Simulation summary

Task: estimate the HSE06 result for Mg on Al's site next to Mg on Al's site in wurtzite AlN in P63mc (charge +1, spin 3/2, about C1 symmetry, nucleus: Al with 4 N at 1.86 to 1.91 Å, 3.74 Å from the atom with the most spin) (remark: the isotropic part lacks core polarization).
Answer: smallest-magnitude principal component of A(²⁷Al) -9.38 MHz, intermediate-magnitude principal value of the ²⁷Al hyperfine tensor -11.1 MHz and largest-magnitude principal value of the ²⁷Al hyperfine tensor -11.4 MHz

Task: estimate the HSE06 result for the complex formed by substitutional Ge on the Al site and substitutional C on the O site (Ge_Al–C_O) in α-Al2O3 in R-3c (charge 0, spin 1/2, about C1 symmetry, nucleus: Al with 5 O at 1.86 to 2.05 Å and 1 C at 2.03 Å, 2.03 Å from the atom with the most spin) (remark: the isotropic part lacks core polarization).
Answer: smallest-magnitude principal component of A(²⁷Al) 62.0 MHz, intermediate-magnitude principal value of the ²⁷Al hyperfine tensor 62.1 MHz and largest-magnitude principal value of the ²⁷Al hyperfine tensor 86.1 MHz